Simulation summary

| Crystal | Symmetry | Functional | In 5p orbital occupancy per atom | I 5p orbital occupancy per atom | Normalized first moment of the occupied I 5p projected density of states about the VBM [eV] |
|---|---|---|---|---|---|
| ordered Rb$_{1.5}$K$_{0.5}$InI$_{3}$ | C2/m | r2SCAN+rVV10 | 0.9 | 5.6 | -1.58 |